DFT results

crystal	symmetry	system	method	work function [eV]
CoB	Pnma	(100) surface, 7.6 Å film	LDA	4.33